Simulation summary

GeOCl2 (Pna21) by HSE06+D3 (remark: relaxed again to an a axis 12% shorter than its try's) -> highest vibration at Γ, without the longitudinal shift, in HSE06 913 cm⁻¹, share of the strongest infrared line in the strength of all, in HSE06 38 %, strength of the strongest infrared line in HSE06 453 km/mol per formula unit, strength per volume of all the infrared lines in HSE06 12.24 km/mol per Å³, frequency of the strongest infrared line in HSE06 841 cm⁻¹
InBi3 (R-3m) by r²SCAN, intrinsic part, bands filled at 300 K -> spin Hall conductivity in r2SCAN with the spin along its own flow 28 ħ/e S/cm, spin Hall conductivity in r2SCAN 161 ħ/e S/cm